* ordered Co2Si0.5Ge0.5 (space group #31): HSE06 (remark: doubtful: it includes the strain energy of another functional's geometry) alloy formation enthalpy from the Pnma parent compounds Co2Si and Co2Ge 30.13 meV atom⁻¹